Computed values

Calculations on SrFe2O6 [P-31m] with HSE06 yield a largest local spin magnetic moment μ_spin of 2.548 μ_B.